First-principles data

Crystal; Space group; Case; Method; Remark; Result
Ca2LaRuO6; P-1; on the lattice of Ba2LaRuO6; B3PW91; -; largest on-site spin moment 2.214 Bohr magnetons
RbNaSb2S4; C2; -; SG4; -; calculated lowest direct bandgap 1.466 eV
Cd3Be3S2Se4; P3m1, no. 156; -; HSE; -; calculated energy gap 2.07 eV
CrNi5; F-43m, no. 216; -; SevenNet-0 (machine-learned potential); not the ground state; "G_H 59.33 GPa; polycrystalline Young's modulus (Hill) 159.2 GPa; elastic stiffness constant C11 228.7 GPa; elastic stiffness constant C12 136.6 GPa; elastic stiffness constant C44 70.30 GPa; Poisson's ratio (Voigt–Reuss–Hill average) 0.341"